monoclinic Cs2S5 (space group C2/m) / r²SCAN / θ_D from elastic constants 183.0 K